AlGaN2 [#156]; DFT (r2SCAN); calculated band gap: 3.3 eV